Computed values

- CdZnW2O8 (No. 3), +1.5% shear strain between [001] and [010]: DFT (PBEsol) me* 1.89 mₑ
- BiAl3O6 (No. 146): r2SCAN meta-GGA me* 0.63 mₑ
- KBiSn2O6 (No. 38), +2% uniaxial strain along [010]: DFT-LDA me* 0.31 mₑ
- Sb4S3Se3 (No. 11): rSCAN me* 0.35 mₑ
- cubic SrSnO3 (Pm-3m), at 16 GPa: DFT-LDA me* 0.25 mₑ
- GeSiO4 (No. 4), at 8 GPa: r2SCAN meta-GGA me* 0.49 mₑ
- InSc3O6 (No. 8), +3.6% biaxial strain in the (010) plane, other dimensions held: DFT (PBE) me* 0.56 mₑ
- indium(III) oxide (No. 148): BLYP+D3(BJ) me* 0.14 mₑ; vs measured: In2O3 (Ia-3): electron mass = 0.3 m_e (density-of-states)
- Sn3Si5 (No. 6): DFT (PBEsol) (remark: doubtful: the gap is so narrow that the bands may be inverted) me* 0.18 mₑ
- Cs3NbO8 (No. 121): DFT (PBEsol) me* 1.73 mₑ
- MgZnO2 (No. 156), +1% biaxial strain in the (10-10) plane: DFT (PBEsol) me* 0.24 mₑ
- BaCaZr2O6 (No. 123), at 3 GPa: DFT (PBE) me* 0.50 mₑ